1. Li2InAlSe4 (space group I-4): HSE06 (remark: doubtful: it includes the strain energy of another functional's geometry) formation enthalpy -1.13 eV per atom
2. BrClI2Rb2 (space group P-1), 2/2 superlattice: r2SCAN+D3(BJ) (remark: doubtful: it includes the strain energy of another functional's geometry) formation enthalpy -1.60 eV per atom
3. Ag7CuS4 (space group Cm): r2SCAN+D3(BJ) formation enthalpy -0.09 eV per atom
4. Au6GaHf3Zn2 (space group Immm): vdW-DF-cx (remark: doubtful: it includes the strain energy of another functional's geometry) formation enthalpy -0.46 eV per atom
5. CdO3Sr2 (space group Immm): PBEsol formation enthalpy -2.24 eV per atom
6. LiAgGa2Te4 (space group I-4): PBEsol formation enthalpy -0.40 eV per atom
7. CsKSSb2Se3 (space group P1): HSE06 formation enthalpy -0.77 eV per atom
8. In2Ga3P3As2 (space group R3m): r2SCAN formation enthalpy -0.41 eV per atom
9. Al5Nb (space group R-3c): AM05 (remark: doubtful: it includes the strain energy of another functional's geometry) formation enthalpy -0.24 eV per atom
10. Br2Li4O (space group I4/mmm): r2SCAN formation enthalpy -1.89 eV per atom
11. Au3Mg2Ni (space group R-3m): PBEsol formation enthalpy -0.29 eV per atom
12. BiMg2Rb2Sb (space group P4mm): r2SCAN+rVV10 (remark: doubtful: it includes the strain energy of another functional's geometry) formation enthalpy -0.66 eV per atom
13. AsSSb3Te5 (space group R3m): optB88-vdW formation enthalpy -0.15 eV per atom
14. barium hexafluorostannate (space group R-3): HSE06 formation enthalpy -3.21 eV per atom
15. CsRb3Ca4As2Sb2 (space group I4mm): r2SCAN formation enthalpy -1.02 eV per atom
16. Mn3Sn (space group Pm-3m): HSE06 (remark: not the ground state) formation enthalpy 0.02 eV per atom